First-principles data

hexagonal Sc3IrCu2Al3 (space group P-62m) was studied in r2SCAN meta-GGA, where its n(Sc 3d) per atom summed over filled states equals 1.8, its occupied Sc 3d band centre relative to EF equals -1.80 eV, its n(Ir 5d) per atom summed over filled states equals 8.1, its occupied Ir 5d band centre relative to EF equals -3.10 eV, its n(Cu 3d) per atom summed over filled states equals 9.7 and its occupied Cu 3d band centre relative to EF equals -3.48 eV.
Within r2SCAN + spin-orbit coupling, monoclinic Pt(NH3)2(NO2)2 (space group C2/m) is found to have a valence-band spin splitting of 0.00 meV, a valence-band spin-splitting strength αv of 0.00 eV Å, a spin splitting of the conduction band of 0.00 meV and a conduction-band spin-splitting constant α of 0.00 eV Å.
Within r2SCAN+rVV10, rhombohedral Li4PrEr3Te8 (space group R-3m) is found to have a mn* parallel to the (001) plane of 0.39 m_e and a me* along c of 0.54 m_e.
Within r2SCAN meta-GGA, monoclinic Ag3SnI2F6 (space group C2/m) is found to have an average volume per atom of 19.7 Å³/atom.
Within r2SCAN meta-GGA, orthorhombic CsNiNp2S4 (space group Cmcm) is found to have a shortest Ni–S bond length of 2.29 Å, a shortest Np–S bond length of 2.71 Å and a shortest Cs–S bond length of 3.42 Å.
Cs2HgF6 (space group P63mc) was studied in r2SCAN meta-GGA, where its VB1–VB2 splitting in the spin channel of the VBM equals 0.00 eV.
BaEuCu2S2F2 (space group P4mm) was studied in r2SCAN+U, where its mean atomic spin moment of europium including its induced spin density equals 6.99 μB.
orthorhombic Ca6PdAg5 (space group Cmmm) was studied in r2SCAN meta-GGA, where its mean Bader atomic volume of calcium equals 14.8 Å³, its mean Bader atomic volume of palladium equals 34.7 Å³ and its mean Bader atomic volume of silver equals 33.8 Å³.
YMg4Pt (space group Pmma) was studied in r2SCAN meta-GGA, where its CIELAB lightness L* equals 85, its CIELAB a* equals 0.00, its b* value equals 4 and its CIELAB chroma equals 4.
tetragonal MoCrSi4 (space group P4/mmm) was studied in r2SCAN meta-GGA, where its Si–Si nearest-neighbor distance equals 2.41 Å, its shortest Cr–Si bond length equals 2.51 Å and its shortest Mo–Si bond length equals 2.58 Å.
monoclinic C18H14BrNO (space group P21) was studied in r2SCAN+rVV10, where its shortest H–O bond length equals 1.03 Å, its shortest C–H bond length equals 1.08 Å, its shortest C–N bond length equals 1.30 Å, its shortest C–O bond length equals 1.33 Å, its C–C nearest-neighbor distance equals 1.36 Å and its shortest C–Br bond length equals 1.89 Å.
orthorhombic Cu5Zn3 (space group Cmmm) was studied in r2SCAN meta-GGA, where its CIELAB lightness L* equals 89, its CIELAB a* equals 10, its b* value equals 26 and its CIELAB chroma equals 28.
Within r2SCAN+U shifted to the HSE06 gap, CoAuF5 (space group C2/c) is found to have a calculated absorption onset relative to the band gap of 0.06 eV, a direct-transition absorption onset at α = 10 × 10⁴ cm⁻¹ of 2.23 eV, a 589 nm absorption coefficient due to k-conserving transitions of 0.00 per μm and an ideal solar cell efficiency for a 0.5 μm thick absorber with direct absorption only of 18.1 %.
tetragonal CuAl2Se4 (space group P-42m) was studied in r2SCAN meta-GGA, where its reflectivity at 450 nm equals 16 %, its reflectivity at 550 nm equals 11 %, its reflectivity at 633 nm equals 11 % and its reflectivity at 650 nm equals 11 %.
Within r2SCAN meta-GGA, tetragonal ordered Hf0.5Zr0.5VAs (space group I4mm) is found to have a n(Hf 5d) per atom summed over filled states of 3.3, an occupied Hf 5d band centre relative to EF of -2.89 eV, a n(Zr 4d) per atom summed over filled states of 3.3, an occupied Zr 4d band centre relative to EF of -2.73 eV, a n(V 3d) per atom summed over filled states of 4.0 and an occupied V 3d band centre relative to EF of -1.95 eV.
Within r2SCAN+rVV10, triclinic RbAg2NbBr8 (space group P-1) is found to have a ΔE_hull of 75 meV per atom, a crystal binding energy relative to isolated atoms of 3.08 eV per atom and a density of 4.53 g/cm3.